Compound, Space group, System, Method, Result
Zr8NO2, -, "(10-10) film, about 12 Å thick (on the ordered crystal's own axes), with C for the outermost O", HSEsol, E_vac − EF 3.58 eV
D022 tantalum trialuminide, I4/mmm, "lead atom occupying an aluminum lattice site (Pb_Al) (site 1 of 2), 1 in 27", r2SCAN meta-GGA, DOS within ~0.4 eV of EF 0.188 states/eV per atom
Ti3Se2, I4/mmm, "Cl substituting for Se, 1 in 10", HISS, DOS within ~0.4 eV of EF 0.327 states/eV per atom
NbRhSi, Pnma, "neutral Nb-on-Rh antisite, 24-atom cell, from the pure elements", DFT (PBEsol), formation energy E_f 2.13 eV